DFT results

monoclinic GaAc2N3 (space group No. 15) by DD-RSH-CAM → bandgap calculated with the DD-RSH-CAM functional 2.89 eV
trigonal Mo2AlCsO8 (space group No. 164) by DD-RSH-CAM → bandgap calculated with the DD-RSH-CAM functional 7.76 eV
hexagonal Na2Te (space group No. 194), against: water by DD-RSH-CAM → bandgap calculated with the DD-RSH-CAM functional 3.49 eV
trigonal ZnBaO2 (space group No. 152) by DD-RSH-CAM → bandgap calculated with the DD-RSH-CAM functional 5.44 eV